Q: What does DFT (r2SCAN) give for cubic TaNiGa in F$\bar{4}$3m, No. 216?
A: The volume is 15.5 Å³/atom.

Q: What does DFT (r2SCAN) give for triclinic HgHf$_2$Zr$_3$Ta$_2$O$_{16}$ in P1, No. 1?
A: The net magnetic moment is 0.00 μB/atom.

Q: What does DFT (r2SCAN) give for Li3Al2Ge3 in P63/mcm?
A: The ratio of the second-greatest to the greatest of the three principal plasma energies is 0.46, the share of sunlight that a flat surface absorbs is 35 %, the transmittance of daylight through a film 10 nm thick is 18 %, the plasmonic quality −ε1/ε2 at 532 nm is 0.22, the reflectance at 532 nm is 63 % and the contrast of the reflectance between polarisations at 532 nm is 20 points.

Q: What does DFT (r2SCAN) give for ScGeO in P4/nmm?
A: The phonon-limited resistivity at 300 K along the best direction in r2SCAN, with any correction for spin-orbit coupling is 8.61 μΩ cm.

Q: What does Boltzmann equation in PET-MAD, on a structure that the potential relaxed and DFT didn't give for monoclinic gallium antimonate (GaSbO$_4$) in P2$_1$/c, No. 14 (temperature: 300)?
A: The share of the lattice thermal conductivity that is tunnelling between modes at 300 K by the Boltzmann equation in a learned potential is 1.90 %, the share of the heat-carrying phonons' scattering that is by four-phonon collisions at 300 K by the Boltzmann equation in a learned potential is 4.7 %, the free path beyond which half of the heat is carried at 300 K by the Boltzmann equation in a learned potential is 41.3 nm, the lattice thermal conductivity along a at 300 K by the Boltzmann equation in a learned potential is 24.06 W/(m K), the lattice thermal conductivity along b at 300 K by the Boltzmann equation in a learned potential is 15.63 W/(m K) and the lattice thermal conductivity along c at 300 K by the Boltzmann equation in a learned potential is 20.50 W/(m K).

Q: What does DFT (r2SCAN) give for cubic Ba$_4$CaSb$_3$O$_{12}$ in Im$\bar{3}$m, No. 229?
A: The bulk modulus is 132 GPa.

Task: estimate the AMSET without the carriers' screening of phonons (r²SCAN's bands fitted to HSE06's, with spin-orbit coupling) result for tetragonal Ba$_4$PdAs$_2$ in I$\bar{4}$2d, No. 122 (temperature: 600, bands: hse06, carriers: electrons, doping: 19).
Answer: mobility of electrons at 600 K by AMSET 16 cm²/(V s), mobility of electrons at 600 K by AMSET along the second-best axis 3 cm²/(V s), share of polar phonons in the pure crystal's scattering of electrons at 600 K 95 %, rate at which polar phonons scatter electrons in the pure crystal at 600 K 227.5 per ps, mobility with 10¹⁹ electrons per cm³ at 600 K by AMSET 15 cm²/(V s) and conductivity with 10¹⁹ electrons per cm³ at 600 K by AMSET 24 S/cm

Q: What does r²SCAN+rVV10 give for hexagonal GaGeAsSe in P6$_3$mc, No. 186?
A: The density is 5.02 g/cm³, the energy above competing phases is 23 meV/atom and the cohesive energy is 3.57 eV/atom.